Q: What does HSE06 give for Hf_i diffusion in wurtzite GaN (net charge +4) (remark: In r2SCAN a form with the displaced host atom further from the guest, or the host further rearranged, lies up to 0.2 eV below the lowest compact form; this method missed its lab check)?
A: The energy barrier for diffusion within the (0 0 1) plane is 1.70 eV.

Q: What does RPA+ on HSE06's orbitals give for Cl_i diffusion in zinc-blende ZnSe (singly positive) (remark: this method missed its lab check)?
A: The migration energy Em for 3D transport is 0.64 eV.

Q: What does HSE06 give for Co_i diffusion in rutile TiO2 (triply positive) (remark: 1 of the search's elastic bands or relaxations gave no result, which could hide a lower path; The test that the top is a first-order saddle didn't settle; At the highest saddle the closed shell isn't the lowest electronic state; If the spin changes on the way, to 2 unpaired electrons, the barrier in r2SCAN could be as low as 1.09 eV; If the spin changes on the way, to 2 unpaired electrons, the barrier in HSE06 could be as low as 0.88 eV; If the spin changes on the way, to 4 unpaired electrons, the barrier in r2SCAN in the smaller cell could be as low as 1.37 eV)?
A: The migration energy barrier along the [0 0 1] direction is 2.13 eV.

Task: estimate the HSE06 on a learned potential's paths result for Ni diffusion via vacancies in NiRh2O4 in I41md (ion charge: 2, path: the easiest).
Answer: migration energy barrier 0.51 eV

Q: What does RPA+ on HSE06's orbitals give for V_Si-mediated Al_Si diffusion in diamond-cubic Si (singly negative) (remark: In r2SCAN, at the lowest form, the triplet lies only +0.06 eV from the closed shell before it relaxes, and it has a path only in the smaller cell; HSE06's own value at that k-point differs by 0.32 eV from that with the cell's usual sampling, so the defect's levels disperse or its state differs; The program warned of gap_may_close; this method missed its lab check)?
A: The migration energy Em for 3D transport is 1.68 eV.

Q: What does HSE06 give for Al migration by the vacancy mechanism in BAs in F-43m (zinc-blende, on B's site, paired with a vacancy of B, charge -3) (remark: The r2SCAN search in 216 sites also met a path whose top is at only about 3.4 eV)?
A: The migration barrier for 3D percolation is 3.87 eV and the maximum E_saddle among steps that move the dopant is 1.08 eV.

Task: estimate the r2SCAN result for V_La-mediated Ge_La diffusion in hexagonal La2O3 (doubly negative) (remark: The lowest form's or the saddle's largest moves, in the smaller cell and then in HSE06, add up to over 0.8 Å, so HSE06's value is less sure; this method missed its lab check).
Answer: energy barrier for diffusion within the (0 0 1) plane 2.04 eV

Q: What does r2SCAN give for Au migration by the vacancy mechanism in Al in Fm-3m (fcc, on Al's site, paired with a vacancy of Al)?
A: The migration barrier for 3D percolation is 0.71 eV, the maximum E_saddle among steps that move the dopant is 0.58 eV, the activation energy for diffusion (Ea) is 1.29 eV, the formation energy ΔEf per vacancy is 0.79 eV and the E_bind of the vacancy-impurity complex (attractive if > 0) is 0.21 eV.
Experimentally, Al (Fm-3m) has an activation energy of diffusion of 116 kJ/mol (for Au, dilute).

Task: estimate the r2SCAN on a learned potential's paths result for F_i diffusion in cubic CaF2 (ion charge: -1, path: the easiest).
Answer: migration energy barrier 0.60 eV

Q: What does RPA+ on HSE06's orbitals give for Ar_i diffusion in polar orthorhombic HfO2 (net charge 0) (remark: r2SCAN's value in the smaller cell, where this and the later corrections are taken, differs from the larger cell's by 0.24 eV; this method missed its lab check)?
A: The diffusion barrier along [1 0 0] is 1.64 eV.

Task: estimate the RPA+ on HSE06's orbitals result for Li migration by the interstitial mechanism in Al2O3 (corundum, charge +1) (remark: this method missed its lab check).
Answer: energy barrier for diffusion within the (0 0 1) plane 2.70 eV

Task: estimate the RPA+ on r2SCAN's orbitals result for B_i diffusion in β-Si3N4 (singly positive) (remark: this method missed its lab check).
Answer: diffusion barrier along [0 0 1] 0.91 eV

Task: estimate the HSE06 result for O_i diffusion in ordered zinc-blende In0.5Ga0.5As (net charge 0).
Answer: energy barrier for diffusion within the (0 0 1) plane 1.67 eV

Q: What does RPA+ on HSE06's orbitals give for Co_i diffusion in zinc-blende ZnS (doubly positive, unpaired electrons: 3) (remark: this method missed its lab check)?
A: The migration energy Em for 3D transport is 0.73 eV.

Task: estimate the HSE06 on a learned potential's paths result for Ca diffusion via vacancies in Ca4Al6O13 in I-43m (ion charge: 2, path: the easiest).
Answer: migration energy barrier 1.82 eV

Q: What does CCSD(T) embedded in RPA+ give for N_i diffusion in wurtzite BeO (triply negative) (remark: this method missed its lab check)?
A: The migration energy Em for 3D transport is 3.03 eV.

Task: estimate the r2SCAN result for Cl_i diffusion in rhombohedral LiTaO3 (singly positive).
Answer: migration barrier for 3D percolation 0.92 eV

Task: estimate the r2SCAN on a learned potential's paths result for Cu migration by the interstitial mechanism in chalcopyrite CuAlSe2 in I-42d (charge: 1, path: the easiest).
Answer: migration energy barrier 0.11 eV

Q: What does r2SCAN give for V_Y-mediated Mg_Y diffusion in bixbyite Y2O3 (net charge -4) (remark: The guest and the vacancy have formal charges of one sign, so they may repel, and be kept together only by the definition; this method missed its lab check)?
A: The migration energy Em for 3D transport is 2.31 eV.

Task: estimate the r2SCAN result for V_C-mediated N_C diffusion in 3C-SiC (singly positive) (remark: this method missed its lab check).
Answer: migration energy Em for 3D transport 4.05 eV

Q: What does CCSD(T) embedded in RPA+ give for O migration by the interstitial mechanism in GaSb (zinc-blende, charge 0) (remark: The region's orbitals weren't clearly set apart from the rest in both structures, so the two regions may not be alike)?
A: The migration energy Em for 3D transport is 1.34 eV.

Task: estimate the HSE06 result for Au_i diffusion in bixbyite In2O3 (triply positive).
Answer: migration barrier for 3D percolation 1.66 eV

Q: What does r2SCAN give for In migration by the interstitial mechanism in WS2 in P63/mmc (bulk 2H, charge +1) (remark: r2SCAN's barrier changed by -0.28 eV from the smaller supercell to the larger, so it may not be converged in the cell's size)?
A: The migration energy barrier Em parallel to the (0 0 1) plane is 1.48 eV.

Task: estimate the RPA+ on HSE06's orbitals result for V_Zn-mediated Ni_Zn diffusion in wurtzite ZnO (doubly negative, unpaired electrons: 2) (remark: this method missed its lab check).
Answer: energy barrier for diffusion within the (0 0 1) plane 1.03 eV

Q: What does r2SCAN on a learned potential's paths give for Zn_i diffusion in cation-ordered wurtzite Zn3WN4 (ion charge: 2, path: the easiest)?
A: The migration energy barrier is 0.26 eV.

Q: What does RPA+ on r2SCAN's orbitals give for Al_i diffusion in diamond-cubic C (triply positive)?
A: The migration energy Em for 3D transport is 1.97 eV.

Q: What does CCSD(T) embedded in RPA+ give for S_i diffusion in zinc-blende BN (net charge 0) (remark: this method missed its lab check)?
A: The migration energy Em for 3D transport is 4.74 eV.

Q: What does HSE06 give for He_i diffusion in tetragonal SrTiO3 (net charge 0)?
A: The migration barrier for 3D percolation is 0.81 eV.

Task: estimate the r2SCAN result for V_Zr-mediated Hf_Zr diffusion in monoclinic ZrO2 (net charge -4).
Answer: migration energy barrier along the [0 0 1] direction 2.81 eV, maximum E_saddle among steps that move the dopant 2.26 eV, (1 0 0) in-plane migration barrier (upper bound) 3.07 eV and 3D migration energy Em (upper bound) 3.77 eV

Task: estimate the CCSD(T) embedded in RPA+ result for Rb migration by the vacancy mechanism in RbI (rock-salt, charge -1).
Answer: E_mig for a single NN jump of 5.23 Å 0.63 eV

Q: What does r2SCAN give for V_P-mediated S_P diffusion in zinc-blende GaP (doubly negative)?
A: The migration barrier for 3D percolation is 3.03 eV.

Q: What does RPA+ on r2SCAN's orbitals give for Ge_i diffusion in zinc-blende AlAs (net charge 0) (remark: r2SCAN's gap at that k-point is only 0.28 eV in one structure, and the RPA is unsure at small gaps)?
A: The migration energy Em for 3D transport is 0.60 eV.